Calculations on the reaction Ir(C2H4)2(Cp)* → Ir(C2H4)(Cp)* + C2H4* on Ir(211) precovered with 1.6 (Cp) per nm² (simulation cell of 1.82 nm² in the surface plane) with RPBE//rev-vdW-DF2 (remark: the clean surface was searched harder than the layer; the clean surface's value is doubtful) yield a transition-state destabilisation relative to the clean surface, both energies referenced to the gas (positive = less stable) of 3.30 eV.

Calculations on the reaction AlH3(N(CH3)3)* → AlH2(N(CH3)3)* + H* on Al-terminated RuAl(100) precovered with 2.5 (EtCp) per nm² (simulation cell of 1.61 nm² in the surface plane) with RPBE//rev-vdW-DF2 (remark: the layer rearranges into a higher form than its reference, and a lower one may exist; the search may have missed a lower arrangement of the layer; the clean surface's cell may differ in width) yield a transition-state destabilisation relative to the clean surface, both energies referenced to the gas (positive = less stable) of 2.07 eV.

With r2SCAN+rVV10//rev-vdW-DF2, we obtain for the ALD surface step Mo(C6H6)(CO)3* + O* → Mo(C6H6)(CO)2* + CO2* on Mo(110) with 9.1 nm⁻² of preadsorbed O (simulation cell of 1.75 nm² in the surface plane) (remark: the same calculation in rev-vdW-DF2 missed its lab check on clean surfaces' barriers; the barrier may be far too high, as the path may not begin at the reactant's lowest pose; the clean surface's cell may differ in width; the clean surface's value is doubtful) a transition-state destabilisation relative to the clean surface, both energies referenced to the gas (positive = less stable) of 3.67 eV.

Calculations on CH3OH* → CH2OH* + H* on Ru(10-15) precovered with 1.2 dmpd nm⁻² (1.69 nm² cell, dmpd: 2,4-dimethylpentadienyl) with RPBE//rev-vdW-DF2 (remark: the clean surface's cell may differ in width) yield a transition-state destabilisation relative to the clean surface, both energies referenced to the gas (positive = less stable) of 0.16 eV.